First-principles data

RbMnBi (P4/nmm)
functional: PBEsol+DMFT
largest screened d-shell local moment in the paramagnetic phase: 4.749 Bohr magnetons
maximum equal-time d-shell moment: 4.777 Bohr magnetons

NaCrO2 (C2/m), fixed InCrO2 cell
functional: PBEsol+DMFT
largest screened d-shell local moment in the paramagnetic phase: 2.912 Bohr magnetons
maximum equal-time d-shell moment: 3.059 Bohr magnetons

V2MoTiN4 (P-6m2), fixed V2MoCrN4 cell
functional: PBEsol+DMFT
largest screened d-shell local moment in the paramagnetic phase: 0.312 Bohr magnetons
maximum equal-time d-shell moment: 1.768 Bohr magnetons
quasiparticle mass renormalisation: 1.337

Hf3NbCN2 (Imm2)
functional: PBEsol+DMFT
largest screened d-shell local moment in the paramagnetic phase: 0.080 Bohr magnetons
maximum equal-time d-shell moment: 1.661 Bohr magnetons
quasiparticle mass renormalisation: 1.027

W3VCrN5 (R3m)
functional: PBEsol+DMFT
remark: not the ground state
largest screened d-shell local moment in the paramagnetic phase: 2.694 Bohr magnetons
maximum equal-time d-shell moment: 2.948 Bohr magnetons

Fe4Pt3Mn (Pmmm)
functional: PBEsol+DMFT
largest screened d-shell local moment in the paramagnetic phase: 3.561 Bohr magnetons
maximum equal-time d-shell moment: 3.729 Bohr magnetons

Ni4N3 (I4/mmm), on the lattice of Mn4N3
functional: PBEsol+DMFT
largest screened d-shell local moment in the paramagnetic phase: 0.348 Bohr magnetons
maximum equal-time d-shell moment: 1.313 Bohr magnetons
quasiparticle mass renormalisation: 1.765

Mn2NiAl2B2 (Cmmm)
functional: PBEsol+DMFT
largest screened d-shell local moment in the paramagnetic phase: 0.378 Bohr magnetons
maximum equal-time d-shell moment: 1.869 Bohr magnetons
quasiparticle mass renormalisation: 1.480

Mn3Ir4Ga (Pmmm), -2.4% biaxial strain in the (001) plane, other dimensions held
functional: PBEsol+DMFT
largest screened d-shell local moment in the paramagnetic phase: 2.414 Bohr magnetons
maximum equal-time d-shell moment: 2.920 Bohr magnetons

ZrFe2In5 (I4/mmm)
functional: PBEsol+DMFT
largest screened d-shell local moment in the paramagnetic phase: 1.893 Bohr magnetons
maximum equal-time d-shell moment: 2.325 Bohr magnetons
quasiparticle mass renormalisation: 4.130

TiZn2Al5 (C2/m), biaxial ε∥ = +2%, (010) plane
functional: PBEsol+DMFT
largest screened d-shell local moment in the paramagnetic phase: 0.121 Bohr magnetons
maximum equal-time d-shell moment: 1.673 Bohr magnetons
quasiparticle mass renormalisation: 1.070

Ni7Si (Fm-3m)
functional: PBEsol+DMFT
largest screened d-shell local moment in the paramagnetic phase: 0.260 Bohr magnetons
maximum equal-time d-shell moment: 1.042 Bohr magnetons
quasiparticle mass renormalisation: 1.840

AlFeO3 (R-3c)
functional: PBEsol+DMFT
largest screened d-shell local moment in the paramagnetic phase: 4.706 Bohr magnetons
maximum equal-time d-shell moment: 4.733 Bohr magnetons

CrPt2In (P4/mmm), biaxial ε∥ = +1.2%, (001) plane
functional: PBEsol+DMFT
largest screened d-shell local moment in the paramagnetic phase: 4.261 Bohr magnetons
maximum equal-time d-shell moment: 4.357 Bohr magnetons

Mn3NiAl4 (Fmmm)
functional: PBEsol+DMFT
largest screened d-shell local moment in the paramagnetic phase: 2.534 Bohr magnetons
maximum equal-time d-shell moment: 2.929 Bohr magnetons

CrPt4Ni3 (I4/mmm), -1.2% strain applied along the [001] axis
functional: PBEsol+DMFT
largest screened d-shell local moment in the paramagnetic phase: 2.613 Bohr magnetons
maximum equal-time d-shell moment: 3.097 Bohr magnetons